Computed values

Crystal, Case, Method, Remark, Al 2p3/2 BE shift from the substrate signal [eV]
pristine NiAl(110), "Al atom (bonded to 3 C, and to 2 Ni and Al of the surface) of intact adsorbed AlMe3, coverage 1.08 per nm²", PBEsol ΔSCF on r2SCAN+rVV10 geometries, "its lab check passed, but had no case like this", -0.09